Calculated properties

Within DFT-r2SCAN, the (023) face of Nb2LiO5 (Cmcm) is found to have a valence band maximum below the vacuum level of 3.4 eV.